Calculated properties

r2SCAN on HSE06 geometries predicts that the fluorine–sulfur complex (F_i–S_Si) in diamond cubic Si (space group Fd-3m) (charge 0, spin 1/2, about Cs symmetry, nucleus: S with 3 Si at 2.31 Å and 1 F at 2.47 Å, part of the defect, 2.31 Å from the atom with the most spin) (remark: probably depends on the cell's size; sensitive to the k-mesh) has a ³³S nuclear quadrupole coupling constant of 24.6 MHz and a Voronoi atomic spin population ρ of 0.033 electrons.
PBEsol on HSE06 geometries gives the sulfur–aluminum complex (S_O–Al_Si) in quartz (SiO2) (space group P3_221) (charge 0, spin 1/2, about C1 symmetry, nucleus: S with 1 Si at 2.12 Å and 1 Al at 2.33 Å, part of the defect and with the most spin) a ³³S nuclear quadrupole coupling constant of -32.9 MHz and a Voronoi atomic spin population ρ of 0.742 electrons.